Calculated properties

We ran r²SCAN + T-matrix and Boltzmann transport on cobalt incorporated on the carbon sublattice in 3C-silicon carbide (q = +2, S = 1/2, Co displaced into an interstitial-vacancy-like configuration, without electron-phonon scattering) (remark: this method missed its lab check on dopants that give free carriers; the defect's scattering is probably a little low; leaves out scattering by the defect's spin or reorientation; may not be converged in the phonon mesh; rough, as it's largely extrapolated to long waves; rough, as a distortion around the defect is nearly unstable) and found that its kL (300 K, defect conc. 1e21 cm⁻³) is 41.6 W/(m K).